Computed values

- CHCHCCHCH* → CHCHCCHC* + H* on Rh(100): optB88-vdW//rev-vdW-DF2 (remark: not checked against measurements) reaction energy E_rxn, non-interacting separate adsorbates 0.46 eV
- α-quartz germanium oxide, N–Y complex (N(O)–Y(Ge)), charge +1, spin 1/2, about C1 symmetry, nucleus: O with 1 Ge at 1.70 Å and 1 Y at 2.05 Å, 3.3 Å from the atom with the most spin: r2SCAN on HSE06 geometries (remark: a lower, rearranged state exists; in a test radical the isotropic part was over 25% off the all-electron value) ¹⁷O hyperfine coupling (Axx + Ayy + Azz)/3 -1.60 MHz, ¹⁷O anisotropic HFCC A_aniso (A∥ = A_iso + 2A_aniso) -2.03 MHz